First-principles data

[HSE06 on r2SCAN geometries] a-InGaZnO4 cooled at a rate of 270 × 10¹² K/s, Zn atom (bonded to 4 O; 3.01 Å from the defect) at interstitial H (charge -1; as a hydroxyl; nearest metals Zn at 2.4 Å, Zn at 2.4 Å, In at 2.5 Å, Ga at 2.6 Å and In at 2.6 Å) (remark: such values missed their lab check; a learned potential made the glass; metals trap two of the electrons, and in HSE06 such forms are almost never as stable as charge +1): zinc-67 quadrupolar coupling C_Q = 25.8 MHz
[r2SCAN+rVV10] hydroxylated α-cristobalite SiO2(101) with 4.9 single silanols per nm², reaction Zr-O-H* + Hf(NMe2)4 → Zr-O-Hf(NMe2)3* + HNMe2 (next cycle's ligand exchange; following O-H* + ZrCl4 → O-ZrCl3* + HCl and then O-ZrCl3* + H2O → O-ZrCl2(OH)* + HCl and then O-ZrCl2(OH)* + H2O → O-ZrCl(OH)2* + HCl and then O-ZrCl(OH)2* + H2O → O-Zr(OH)3* + HCl; the grafted Zr is bonded to one O and one OH of the surface), 1.63 nm² surface cell: d(H–N) at the TS (bond formed) = 1.53 Å, d(Hf–O) at the TS (bond formed) = 2.27 Å, TS bond length of the O–H bond that is cleaved = 1.07 Å, TS bond length of the Hf–N bond that is cleaved = 2.17 Å, lower bound on the imaginary frequency of the transition state = 189 1/cm